At the PBEsol+DMFT level, CuNi2TeO6 (R3) shows a largest long-lived d-shell local moment in the paramagnetic state of 1.876 μ_B and an instantaneous d-shell moment (maximum over sites) of 1.911 μ_B.
According to r2SCAN meta-GGA, the (11-20) facet of ordered W<sub>0.75</sub>Mo<sub>0.25</sub>C (P-6m2) (t<sub>film</sub> = 7.2 Å) has a surface formation energy of 3.90 J/m2.
At the HSEsol level, a (10-10) film of SnMn<sub>3</sub> (film thickness ~9 Å) shows a net magnetization of 2.72 μ_B/atom.
At the HSE06 hybrid DFT level, B<sub>4</sub>P<sub>3</sub>As (I-42m) shows a mean atomic volume of 12.0 Å³/atom.
According to SOGGA11, Sr-site Ag in V<sub>2</sub>SrO<sub>6</sub> (C2/m) (1 out of 6) (remark: doubtful: it includes the strain energy of another functional's geometry) has a substitution energy of 6.93 eV.
At the HSE06 hybrid DFT level, the (001) facet of BiLaO<sub>4</sub> (C2/c) (t<sub>film</sub> = 10.3 Å) shows a calculated minimum vertical band gap of 2.344 eV.
At the r2SCAN+rVV10 level, neutral Si on the Co site (site 2 of 2) in Co<sub>3</sub>RuSi<sub>8</sub> (Fmmm) (simulation box of 24 atoms) shows a density of states within about 0.4 eV of the Fermi energy of 0.289 states/eV per atom.
At the DFT (PBEsol) level, a neutral Xe interstitial in AlInCu<sub>2</sub>SSe<sub>3</sub> (P1) (pure-element reservoirs, 40-atom supercell) shows an energy of formation of 4.19 eV.
At the DFT (PBEsol) level, Cd substituting for Sn in Ca3CoIn3Sn2 (P-62m) (1 in 6) shows a substitution energy of 0.46 eV.
According to N12, Sn-site Zn in SnZr<sub>5</sub>Sb<sub>2</sub> (C2/c) (1 out of 4) (remark: doubtful: it includes the strain energy of another functional's geometry) has a substitution energy of 0.39 eV.
According to SevenNet-l3i5 (machine-learned potential), In<sub>3</sub>AuPd<sub>4</sub> (P4/mmm) has a mean atomic volume of 17.7 Å³/atom.
At the r2SCAN+D3(BJ)-ATM level, Sc<sub>6</sub>Te<sub>5</sub>BrS<sub>6</sub> (Imm2) (middle pair) (remark: doubtful: it includes the strain energy of another functional's geometry) shows an energy of the pair relative to the two isolated defects of 0.045 eV.
According to HSE06 hybrid DFT, the (100) surface of BaRhGe3 (I4mm) (4.5 Å film) has a density of states within about 0.2 eV of the Fermi energy of 0.513 states/eV per atom.
At the MEAM (force field) level, Ti2Pt3 (Cmcm) (remark: without LO-TO splitting) shows a highest phonon wavenumber at q = 0 (without LO–TO splitting) of 303 cm⁻¹.
According to DFT (PBEsol), a (110) film of AuAg4 (about 9 Å thick ({210} on the underlying cubic axes)) has a cell length a of 4.073 Å, a unit-cell edge length b of 9.053 Å, an average nearest-neighbor distance ⟨d<sub>NN</sub>⟩ of 2.787 Å and a thickness between the outermost atoms of 7.873 Å.
At the DFT (PBEsol) level, Bi-site Sr in Bi<sub>2</sub>O<sub>2</sub>Te (I4/mmm) (1 out of 10) shows a density of states within about 0.4 eV of the Fermi energy of 0.172 states/eV per atom.
According to DFT (PBEsol), the (100) surface of HfAu5 (C2/m) (13.2 Å film) has a work function of 5.10 eV.
According to HSE06 hybrid DFT, the (010) facet of Ti<sub>2</sub>V<sub>2</sub>O<sub>7</sub> (P-1) (t<sub>film</sub> = 10.0 Å) has an average nearest-neighbor distance ⟨d<sub>NN</sub>⟩ of 1.848 Å, an extent of the slab's atomic coordinates along the surface normal of 9.347 Å and a min. internuclear distance of 1.749 Å.
According to MS-PBEl, N-site P (next to 6 Nb) in Nb<sub>2</sub>TiN<sub>3</sub> (P-6m2) (1 out of 12) has a density of states within about 0.4 eV of the Fermi energy of 0.431 states/eV per atom.
According to DFT-LDA, Sn2GeSi (I212121) (remark: doubtful: it includes the strain energy of another functional's geometry) has an E<sub>form</sub> of 0.09 eV/atom.
According to DFT-LDA, a neutral vacancy on the Se sublattice (3-fold site) in Sb<sub>4</sub>Se<sub>3</sub> (R-3m) (28-atom simulation cell, Se-rich chemical potentials) (remark: doubtful: it includes the strain energy of another functional's geometry) has an energy of formation of 2.00 eV.
At the r2SCAN meta-GGA level, the (110) surface of half-Heusler TiNiGe (F-43m) (9.9 Å film) shows a surface formation energy of 2.40 J/m2.
According to r2SCAN+rVV10, WLiRbO<sub>4</sub> (I-4) has a calculated widest band gap in the vicinity of the Fermi level of 5.519 eV and a calculated HOMO-LUMO gap of 5.519 eV.
At the DFT (PBEsol) level, a neutral vacancy on the Cu sublattice in CuAu<sub>3</sub>Ba<sub>2</sub> (Fmmm) (simulation box of 36 atoms) shows a density of states within about 0.4 eV of the Fermi energy of 0.390 states/eV per atom.